Calculated properties

Within ωB97X-D3(BJ), gaseous TaH2F3 (name: trifluorodihydridotantalum) is found to have a largest F-Ta-H angle of 120 degrees and a H-Ta-H angle of 121 degrees.